First-principles data

With r²SCAN, we obtain for Mo1 Se3 Te1 V1 (P3m1) an average DOS within approximately ±0.2 eV of the Fermi level of 0.138 states/eV per atom, a spin polarisation near the Fermi level of 30.17 % and a largest local magnetic moment (spin contribution) of 1.133 μB. With GGA-PBEsol, we obtain for Ta2Sn (I4/mmm) an average DOS within approximately ±0.2 eV of the Fermi level of 0.453 states/eV per atom, a mean Fermi velocity ⟨v_F⟩ of 5.020 10⁵ m/s, a G_VRH of 90.45 GPa, an E_Hill of 232.2 GPa, a second-order elastic constant C11 of 262.9 GPa and a second-order elastic constant C12 of 149.8 GPa. With HSE, we obtain for Bi2 Ca1 (Cmcm) an average DOS within approximately ±0.2 eV of the Fermi level of 0.285 states/eV per atom. Calculations on Ca1 Rh4 Sn4 Sr1 (Cmmm) (ε = +3% along [001], all other strain components zero) with HSE12s yield an average DOS within approximately ±0.2 eV of the Fermi level of 0.328 states/eV per atom, a strain-induced change in total energy of 9.399 meV/atom and a uniaxial stress (+ tensile, − compressive) of 4.282 GPa. With HSE, we obtain for Co2 Ge2 Lu1 (I4/mmm) (-1.5% axial strain in the [001] direction) an average DOS within approximately ±0.2 eV of the Fermi level of 0.223 states/eV per atom, a strain-induced change in total energy of 2.274 meV/atom and a uniaxial stress (+ tensile, − compressive) of -3.312 GPa. With r²SCAN, we obtain for Ge3 Pt2 Se1 Te4 (Imm2) an average DOS within approximately ±0.2 eV of the Fermi level of 0.396 states/eV per atom. With MS-PBEl, we obtain for Ta3Te (Pm-3n) an average DOS within approximately ±0.2 eV of the Fermi level of 0.520 states/eV per atom. With HSE, we obtain for Ag1 Al1 Au2 (R-3m) an average DOS within approximately ±0.2 eV of the Fermi level of 0.180 states/eV per atom and a mean Fermi velocity ⟨v_F⟩ of 10.54 10⁵ m/s. With rVV10, we obtain for Mo3S2Se2Te2 (P3m1) an average DOS within approximately ±0.2 eV of the Fermi level of 0.465 states/eV per atom. Calculations on Co1 Rh2 Zn1 (P4/mmm) with LDA yield an average DOS within approximately ±0.2 eV of the Fermi level of 1.555 states/eV per atom, a mean Fermi velocity ⟨v_F⟩ of 2.199 10⁵ m/s, a spin polarisation near the Fermi level of -29.19 % and a largest local magnetic moment (spin contribution) of 1.656 μB. Calculations on Al3 Ni2 Sr1 (P6/mmm) with MS-B86bl yield an average DOS within approximately ±0.2 eV of the Fermi level of 0.800 states/eV per atom. With r²SCAN, we obtain for Fe1 Mn1 Ru4 Ti2 (I4/mmm) an average DOS within approximately ±0.2 eV of the Fermi level of 0.546 states/eV per atom, a spin polarisation near the Fermi level of 64.42 % and a largest local magnetic moment (spin contribution) of 3.550 μB.